rhombohedral silicon sesquioxide [R-3c] by r²SCAN => magnetic moment per atom 0.00 μB/atom
Yb6Mg2Sb2Te5 [R-3m] by r2SCAN+rVV10 => magnetic moment per atom 0.00 μB/atom
monoclinic Sn3Br4F8 [P21/c] by rev-vdW-DF2 => magnetic moment per atom 0.00 μB/atom
tetragonal Sc6Cu3Ga [P4/nmm] by r²SCAN (remark: the magnetic order is undecided) => magnetic moment per atom 0.15 μB/atom
orthorhombic CsGeOF [Pna21] by HSEsol => magnetic moment per atom 0.00 μB/atom
ScMgSbTe [P4/mmm] by r²SCAN => magnetic moment per atom 0.00 μB/atom
1T-titanium diselenide [P-3m1] by r2SCAN+rVV10 => magnetic moment per atom 0.00 μB/atom
cubic Sc2Os [Fd-3m] by r²SCAN (remark: the magnetic order is undecided) => magnetic moment per atom 0.06 μB/atom
orthorhombic Ti2OsO6 [Pbcn] by r²SCAN => magnetic moment per atom 0.00 μB/atom
rhombohedral CaLaSi2Te6 [R3] by r2SCAN+rVV10 (remark: the magnetic order is undecided) => magnetic moment per atom 0.08 μB/atom
Ba2MnWO8 [I-4] by r²SCAN (remark: the magnetic order is undecided) => magnetic moment per atom 0.08 μB/atom
La5Nd3O12 [I212121] by HSE06 (remark: 4f moments left out) => magnetic moment per atom 0.00 μB/atom
CsCl-type rubidium bromide by PBEsol => magnetic moment per atom 0.00 μB/atom
triclinic Cs6Pb5GaBr18 [P-1] by r2SCAN+rVV10 => magnetic moment per atom 0.00 μB/atom
tetragonal HfNi4Si2 [P42/mnm] by r²SCAN => magnetic moment per atom 0.00 μB/atom
rhombohedral Ti3Au2C2Sb [R3m] by r²SCAN => magnetic moment per atom 0.00 μB/atom
hexagonal Sr3Lu(BO3)3 [P63mc] by HSE06 => magnetic moment per atom 0.00 μB/atom
NaAlGeO4 [Pna21] by r²SCAN => magnetic moment per atom 0.00 μB/atom
hexagonal Li2Zr3Sn3N [P63/mcm] by PBEsol => magnetic moment per atom 0.00 μB/atom
orthorhombic CaNiSb [Pnma] by r²SCAN => magnetic moment per atom 0.00 μB/atom
honeycomb sodium iridate by r²SCAN (remark: the magnetic order is undecided) => magnetic moment per atom 0.00 μB/atom
Fe4GaGe [P-62m] by r²SCAN => magnetic moment per atom 1.54 μB/atom
Pb2SnGeTe4 [Pm] by r2SCAN+rVV10 => magnetic moment per atom 0.00 μB/atom
tetragonal Ca2GeSiN4 [I-4] by r2SCAN+rVV10 => magnetic moment per atom 0.00 μB/atom